{"compound": "P diffusion in bulk Rh", "method": "RPBE", "remark": "the same calculation in r2SCAN missed its lab check", "Em of the P–vacancy complex on Rh sites [eV]": 0.66, "migration barrier of the P interstitial or interstitialcy [eV]": 1.97}